DFT results

r2SCAN meta-GGA run on single interstitial In atom in a-Si₄O₅N₂, net charge +1, mean of per-cell minimum-energy sites (remark: a learned potential made the glass) finished: Bader charge of In = 0.83 e, net spin moment = 0 μB
CCSD(T)//ωB97X-D3(BJ) run on appearance of H⁺ from gaseous CHI₂ under electron impact (co-products: CI₂ + 2 e⁻) (remark: not checked against measurements) finished: thermochemical threshold energy at 0 K = 17.40 eV
r2SCAN-D4//ωB97X-D3(BJ) run on gas-phase dissociation Nb(NtBu)(NEt2) → Nb(NEt2) + NtBu (remark: not checked against measurements; a ground state's spin is unsure) finished: bond dissociation energy at 0 K = 4.95 eV
transition-state theory on optB88-vdW//r2SCAN+rVV10 run on bare Ru(0001), reaction HfCl4 → HfCl3* + Cl* at a full inhibitor layer of N,N-dimethylaniline (bound by PhNMe2 → C8H10N* + ½ H2; 1.9 per nm²), 1.57 nm² cell, gas at 10 Pa (remark: not checked against measurements; from a constrained structure, not a true saddle; the inhibitors move aside, over an unknown barrier; the top may be a constrained point on the way into the layer; with estimated vibrations) finished: Arrhenius activation energy of the reaction from the adsorbed state (250 °C) = 1.35 eV, log10 of the rate constant of the reaction from the adsorbed state in s⁻¹ (250 °C) = 0.0, log10 of the reverse rate constant in s⁻¹ (250 °C) = 6.3, log10 of the forward rate per site in s⁻¹, ignoring the reverse reaction (250 °C) = -6.9
one-shot HSE06 on r2SCAN+rVV10 orbitals and geometries run on free-standing HfO₂ slab (parent phase: non-polar orthorhombic Pbcn, orientation: (100), cation layers: 6), clean surfaces, biaxial strain ε = +3%, indices of the 4.9 × 5.7 × 5.2 Å bulk cell (remark: this method missed its lab check; the k-mesh can miss a band edge) finished: ionisation energy (from the bulk band edge, mean of both faces) = 8.83 eV
r2SCAN-D4//ωB97X-D3(BJ) run on gas-phase dissociation BH2(SMe) → BH2 + SMe (remark: not checked against measurements) finished: bond dissociation energy at 0 K = 4.62 eV
r2SCAN+rVV10 run on Mg/Zr co-substituted wurtzite Al₀.₇₅Sc₀.₂₅N with cation-site fractions of 2.08% Mg and 2.08% Zr, fully relaxed, single Al₃₄Sc₁₂ZrMgN₄₈ SQS, single domain (remark: this method missed its lab check) finished: piezoelectric constant d33 = 15.6 pm/V, piezoelectric constant d31 = -5.8 pm/V, piezoelectric constant d15 = -2.7 pm/V, piezoelectric constant d33,f of a clamped film (along c) = 9.37 pm/V
ωB97M-V//ωB97X-D3(BJ) run on gaseous Te(OH)(OEt), name: ethoxo(hydroxo)tellurium finished: Te 5p share of the orbital emptied by vertical ionization = 88 %, O 2p share of the orbital emptied by vertical ionization = 8 %, root-mean-square radius of the orbital emptied by vertical ionization = 1.6 Å
r2SCAN ΔSCF run on amorphous HfO₂ layer between (001)-oriented TiN electrodes with an additional 5.2 oxygen atoms per square nanometre, added N atom (bonded to 1 N at 1.38 Å, 2 Ti at 1.99 to 2.04 Å and 1 Hf at 2.28 Å; 1.2 Å outside the electrode's outer plane) at interstitial N (1.2 Å outside the electrode's outer plane) in a stack (remark: atoms' shifts narrowly missed their lab check; one small model of the interface; the stack has a lower, rebuilt form; includes a wider rearrangement of the stack) finished: core-level N 1s binding energy (from the Fermi level, calibrated to one measured line) = 397.39 eV, core-level N 1s binding-energy shift (relative to the mean line inside the electrode without the defect) = 0.11 eV
r2SCAN on r2SCAN+rVV10 geometries run on bare AlN(10-10), C atom (in C5H7O2; bonded to 2 C and O) of reacted acetylacetone (enol) (split into C5H7O2 (on Al and N) and H (on N)), coverage 1.08 per nm² (remark: other products may be lower) finished: Bader charge of C (ground state) = 0.34 e, Bader charge of C (with the core hole, counting its charge) = -0.65 e, adsorbate's gain of Bader electrons with the core hole (which overstates the charge transfer) = 0.22
optB88-vdW//r2SCAN+rVV10 run on bare W(110) slab, reaction HexSH → C6H13S* + H* (by C-H scission; HexSH = hexanethiol), 1.13 nm² periodic slab model (remark: r2SCAN+rVV10 missed its lab check on barriers) finished: activation barrier (from the adsorbed state) = 0.78 eV, transition-state energy (relative to the separated reactants) = -1.23 eV
rev-vdW-DF2 run on SiH2I2 adsorbed on Si-terminated hexagonal MoSi2(10-11) finished: longest I-Si bond length within the adsorbate = 2.47 Å, Si-H bond length within the adsorbate = 1.49 Å
r2SCAN+rVV10 run on free-standing monolayer h-BN with a four-atom hole (one N and its three neighbours) whose 6 rim atoms are O-substituted, plus one adsorbed Au atom, at its final position after adsorption finished: Bader charge of Au = 0.00 e, Hirshfeld moment of Au = 0.86 μB, net spin moment = 1 μB, shortest Au-O distance = 3.09 Å, shortest Au-B distance = 3.40 Å
ωB97M-V/C-PCM//B3LYP-D4 run on aqueous oxidation of the Ge-Ge bond of GeH(GeH3)(SiH3)-GeH3 (a cluster model of SiGe) by HO2⁻, one-step oxidation, [etchant] = 1 M, 3 extra explicit H2O (remark: this method missed its lab check; probably too high, as this functional overestimates saddles with a long O-O bond; ωB97M-V's barriers for Ge and SiGe are far above those from measured etch rates) finished: Gibbs energy barrier at 25 °C (largest rise from the reactants or any minimum reached first) = 116.7 kJ/mol, log10 of the Eyring rate per bond in s⁻¹ (25 °C, 1 mol/L of etchant) = -7.7
ωB97M-V/C-PCM//B3LYP-D4 run on aqueous cleavage of the Ge-N bond of Ge(OH)3-NHGeH3 (a cluster model of germanium oxynitride) by HF, 3 extra explicit H2O, [etchant] = 1 M, associative pathway (remark: this method missed its lab check) finished: Gibbs energy barrier at 25 °C (largest rise from the reactants or any minimum reached first) = 43.4 kJ/mol, log10 of the Eyring rate per bond in s⁻¹ (25 °C, 1 mol/L of etchant) = 5.2
r2SCAN meta-GGA run on interstitial oxygen in amorphous indium gallium zinc oxide (In:Ga:Zn = 2:1:2), at a site where it rests at charge 0 as a peroxide ion, with O bonded to Ga at 2.12 Å, In at 2.23 Å, and O bonded to Ga at 1.94 Å, Zn at 1.97 Å (remark: a learned potential made the glass; not checked against measurements, and a related check on crystals missed; a single hole may be bound too weakly; one site in one model) finished: effective correlation energy U = -0.30 eV
PBE0-D3(BJ) run on the gas-phase reaction Mo2O2F8 → 2 MoOF4 (remark: not checked against measurements) finished: dissociation enthalpy at 298 K = 42.2 kJ/mol, reaction entropy at 298 K and 1 bar = 169 J/(mol K)
HSE06-D3//r2SCAN+rVV10 run on N₂ adsorbed on H-terminated Si(100)-(2×1) with one H per dimer atom, molecularly adsorbed at 0.85 per nm² (remark: not checked against measurements) finished: adsorption energy (negative if bound) = -0.14 eV
PBEsol (partly with r2SCAN force constants) + T-matrix and Boltzmann transport run on indium gallium zinc oxide (space group R3m), Au incorporated on the Zn sublattice, ordered cell, q = +1, no phonon-electron scattering, isotropic average (remark: the same calculation in r2SCAN missed its lab check on dopants that give free carriers; the defect's scattering is probably a little low; the real, disordered material conducts heat much less well) finished: threshold defect concentration (lowering the lattice thermal conductivity at 300 K by 10%) = 1.7e+19 cm⁻³, threshold defect concentration (lowering the lattice thermal conductivity at 300 K by 50%) = 3.9e+20 cm⁻³
CCSD(T)//ωB97X-D3(BJ) run on the gas-phase ion-pair formation e⁻ + TiH2 → TiH⁺ + H⁻ + e⁻ (remark: not checked against measurements) finished: thermochemical threshold energy at 0 K = 8.63 eV
LAK + Landauer transport run on O impurity atom in an interstitial site of the asymmetric 33.6° Σ33 (2̄ 1̄3 5)/(3̄ 3̄ 2) GB in bcc Mo, stability rank 76 (of 90 sites, from the most stable down) by ML interatomic potential, 0.72 solute atoms per nm² of area (remark: the same calculation in r2SCAN missed its lab check on pure metals' clean boundaries) finished: specific resistance added to the clean boundary's = 0.098 fΩ m², specific resistance = 0.985 fΩ m², mean electron reflection probability (incident from the (-2 -13 5) grain) = 53.8 %, mean electron reflection probability (incident from the (-3 -3 2) grain) = 53.3 %, Landauer conductance per area = 0.5443 ×10¹⁵ S/m²
rev-vdW-DF2 run on RuCl(CO)* on Al-terminated RuAl(100) (remark: this method missed its lab check) finished: formation energy (against Ru(s), CH4(g), H2O(g), HCl(g) and H2(g)) = 0.20 eV
rev-vdW-DF2//r2SCAN+rVV10 run on m-ZrO₂(1̄11) hydroxylated with 4.5 bridging OH nm⁻², reaction O-H* + HfCp(NMe2)3 → O-Hf(NMe2)3* + CpH (HfCp(NMe2)3 = (cyclopentadienyl)tris(dimethylamido)hafnium), 1.33 nm² periodic slab model (remark: r2SCAN+rVV10 missed its lab check on barriers; other bonds change too) finished: transition-state energy (relative to the separated reactants) = -0.33 eV
PBE0-D3(BJ)//ωB97X-D3(BJ) run on the gas-phase dissociation IrCp(CO)(PF3) → IrCp(CO) + PF3 (remark: not checked against measurements; a ground state's spin is unsure) finished: bond dissociation energy at 0 K = 3.04 eV
DFT (PBEsol) run on polar orthorhombic (Pca21) Hf0.5Zr0.5O2 with Gd on 3.12% of the cation sites and F on 1.56% of the anion sites, stress-free, one quasi-random Zr16Hf15GdO63F cell (remark: not checked against measurements) finished: Hill bulk modulus = 211 GPa, Hill shear modulus = 105 GPa
scalar-relativistic PBE0 run on isolated neutral O–Au atom pair, pair energy minus the sum of the isolated-atom energies, lowest state found (remark: not checked against measurements) finished: interaction energy (0.2 Å apart) = 9865.1 eV, interaction energy (0.25 Å apart) = 6103.5 eV, interaction energy (0.3 Å apart) = 3949.3 eV, interaction energy (0.35 Å apart) = 2643.4 eV, interaction energy (0.4 Å apart) = 1838.4 eV, interaction energy (0.45 Å apart) = 1318.3 eV
r2SCAN meta-GGA run on HfO₂ in the antipolar Pbca structure, dual-substituted on the cation sublattice with 6.25% Gd and 6.25% Ta, unstressed, disorder represented by a single Hf₂₈Gd₂Ta₂O₆₄ quasirandom cell (remark: not checked against measurements) finished: shortest edge of the pseudocubic cell = 5.025 Å, middle edge of the pseudocubic cell = 5.080 Å, longest edge of the pseudocubic cell = 5.240 Å
rev-vdW-DF2 on r2SCAN+rVV10 geometries run on one Ag atom on free-standing pristine monolayer 1T-HfSe2 (remark: the same calculation in r2SCAN+rVV10 missed its lab check) finished: binding energy (at its deepest site, against the free atom, positive if bound) = 1.32 eV
r2SCAN meta-GGA run on gallium(III) nitride (space group P6₃mc), ordered substitutional alloy with Al occupying 1/2 of the Ga sites, wurtzite phase, neutral GaAlN₂ cell with P3m1 symmetry, Al ordered in complete (0001) layers, under uniaxial tensile stress along [0001] (remark: not checked against measurements; earlier instabilities weren't tested) finished: ideal tensile strength (first peak of the true stress) = 38.1 GPa, engineering tensile strain at the peak stress = 15 %, change in the ideal tensile strength from the pure host's = 10.3 %
rev-vdW-DF2//r2SCAN+rVV10 run on clean Si(001)-2×1, reaction GeH4(g) → GeH3* + H* (dissociative adsorption; GeH3 goes to the Ga atom and H to the Si atom) at the two atoms of one dimer (bare Si and bare Ga), 2.36 nm² cell (remark: not checked against measurements) finished: adsorption energy before reaction (negative if bound) = -0.35 eV, reaction energy (from the separated reactants to the product) = -1.49 eV
HISS run on Si(001)/SiO₂ interface, model 3, Si dangling bond (backed by three Si, a centre of the Pb family) near the interface, 0.9 Å into the Si from interface 1, Fermi level at the VBM of Si, against H₂ molecules (remark: one site in one model; not checked against measurements) finished: formation energy from the H-passivated site (charge +1) = 1.16 eV, formation energy from the H-passivated site (charge 0) = 1.24 eV, formation energy from the H-passivated site (charge -1) = 2.43 eV
rev-vdW-DF2//r2SCAN+rVV10 run on amorphous Si₃N₄ film surface with NH₂ and NH site densities of 4.3 and 4.3 nm⁻², respectively, full inhibitor layer of CF3C2H4SH (bound by CF3C2H4SH + NH2* → C3H4SF3* + NH3), 1.16 nm² supercell, coverage of 3.4 molecules/nm² (remark: r2SCAN+rVV10 missed its lab check on layers' densities and losses; one patch of a glass that a learned potential made; the slab has a lower form; this layer may not form) finished: mean reaction energy per molecule = -0.28 eV, reaction energy of putting back the most weakly held molecule = -0.16 eV